crystal & symmetry & case & method & result \\
\hline
cubic hafnium aluminum nitride (Hf₆Al₂N) & No. 225 & neutral vacancy on the N sublattice, supercell size: 36 atoms & r2SCAN meta-GGA & mean outward displacement of first-shell atoms from the defect site -0.034 angstrom; displacement d_max of the most displaced host atom 0.034 angstrom \\
tetragonal tungsten ruthenium silicide (WRu₃Si₂) & No. 123 & - & r2SCAN meta-GGA & a 2.864 angstrom; lattice parameter c 9.571 angstrom; density 11.49 g/cc; avg. NN distance r_NN 2.519 angstrom; shortest nearest-neighbor distance 2.455 angstrom \\
B₂C₂Sr & - & (100)-oriented film, ~8 Å thick ({110} of the parent tetragonal lattice) & HISS & ionisation energy 4.64 eV \\
YbNbO4 & I41/amd & - & HSE06 hybrid DFT & a 7.113 angstrom; lattice parameter c 6.587 angstrom; density 6.575 g/cc; avg. NN distance r_NN 1.895 angstrom; mean interatomic distance between niobium and its 4 nearest neighbouring atoms 1.830 angstrom \\